Simulation summary

* monoclinic NbZr5BC4 in C2/m, #12: hybrid DFT (HSE06) mean atomic volume 14 Å^3/atom
* hexagonal SrHOCl in P63mc, #186: hybrid DFT (HSE06) mean atomic volume 19 Å^3/atom
* tetragonal SbH4I in P4/nmm, #129: vdW-DF3-opt1 mean atomic volume 17 Å^3/atom
* CuAgCdSiS2Te2 in C2: hybrid DFT (HSE06) mean atomic volume 25 Å^3/atom
* tetragonal MnK2I5 in I4mm, #107: SevenNet-l3i5 (machine-learned potential) mean atomic volume 45 Å^3/atom
* tetragonal MnCrV4 in P4/mmm, #123: DFT (r2SCAN) mean atomic volume 12 Å^3/atom
* Al2PSb in I-42d: PET-OMat-S (machine-learned potential) mean atomic volume 25 Å^3/atom
* cubic Pb4NaB3N6 in Im-3m, #229: WC mean atomic volume 15 Å^3/atom
* tetragonal CuBaAs in I41md, #109: DFT (r2SCAN) mean atomic volume 25 Å^3/atom
* Ti2MoGe2 in P4/mbm: DFT (r2SCAN) mean atomic volume 16 Å^3/atom
* rhombohedral InZn2Ba4 in R-3m, #166: r2SCAN+SOC mean atomic volume 40 Å^3/atom
* CoPt3Cu3 in R3m: DFT (r2SCAN) mean atomic volume 13 Å^3/atom
* SiTe2 in C2/c: PBEsol+D3 mean atomic volume 32 Å^3/atom
* NbRhNi in Amm2: PET-OMat-S (machine-learned potential) mean atomic volume 14 Å^3/atom
* orthorhombic ordered Cd0.5Hg0.5S0.5Se0.25Te0.25 in Amm2, #38: DFT (PBEsol) mean atomic volume 28 Å^3/atom
* cubic Zn2PtZr in F-43m, #216: r2SCAN+SOC mean atomic volume 16 Å^3/atom